Q: What does r²SCANh give for Ga2GeO5 in Pnnm?
A: The E_form is -2.00 eV atom⁻¹.

Task: estimate the r2SCAN result for cubic titanium molybdenum nitride (TiMo3N4) in No. 221.
Answer: net spin moment 0.06 μ_B/atom

Q: What does r²SCAN+rVV10 give for rhombohedral O6PbRb2Se2 in No. 166?
A: The computed electronic band gap is 3.55 eV.

Task: estimate the G0W0 with the Bethe-Salpeter equation (from r²SCAN) result for double perovskite Ba2YSbO6 in Fm-3m.
Answer: computed optical bandgap at the G0W0/BSE level 5.83 eV, lowest direct exciton energy (G0W0+BSE) 5.83 eV and computed exciton binding energy E_b accounted for in the optical band gap 0.51 eV

Task: estimate the r2SCAN result for monoclinic iridium oxide (Ir2O5) in No. 15.
Answer: net spin moment 0.00 μ_B/atom

Q: What does r²SCAN+U give for a (11-23)-oriented surface of rhombohedral manganese fluoride (Mn7F16) in No. 148?
A: The ionization potential is 6.63 eV.

Task: estimate the r2SCAN result for the (101) surface of Nb4CoSi in P4/mcc (no spin).
Answer: workfunction 4.09 eV

Q: What does r2SCAN give for L12 Ir3Zr(221) surface in No. 221?
A: The E_surf is 2.83 J/m².

Q: What does r2SCAN give for a (10-2)-oriented surface of monoclinic Dy4Mg3Co2 intermetallic in No. 10?
A: The workfunction is 3.08 eV.

Task: estimate the r2SCAN result for orthorhombic lutetium iron boride (LuFeB4) in No. 55.
Answer: E_form -0.62 eV atom⁻¹

Q: What does r²SCAN+rVV10 give for LaMgGa in P-62m?
A: The bulk modulus B is 54 GPa.

Q: What does r2SCAN give for tetragonal HfZn3Ga3 intermetallic in No. 123?
A: The volumetric mass density is 8.32 g/cm³, the E_hull (compound itself excluded from the hull) is 96 meV per atom, the cohesive energy is 2.90 eV atom⁻¹ and the DOS at E_F is 0.29 per eV per atom.

Task: estimate the the RPA on the bulk modulus (on r²SCAN's orbitals) result for tetragonal strontium nickel silicide (SrNiSi3) in No. 107.
Answer: RPA bulk modulus 94 GPa

Task: estimate the r2SCAN result for spinel CoNi2O4 in No. 227.
Answer: volumetric mass density 5.95 g/cm³, E_hull (compound itself excluded from the hull) -27 meV per atom, cohesive energy 4.86 eV atom⁻¹ and DOS at E_F 0.27 per eV per atom

Q: What does r2SCAN give for orthorhombic titanium molybdenum boride (Ti3Mo3B4) in No. 38?
A: The bulk modulus B is 254 GPa.

Q: What does r²SCAN+rVV10 give for tetragonal F2Sr2Te in No. 139?
A: The G-modulus is 28 GPa and the elastic modulus is 72 GPa.